Simulation summary

Compound	Symmetry	Case	Method	Defect formation energy [eV]
monoclinic CdMg₂Te₄Zn	#8	V_Te× center (next to 1 Cd, 2 Mg and 1 Zn), 32-atom cell, chemical potentials of the pure elements	r²SCAN	3.37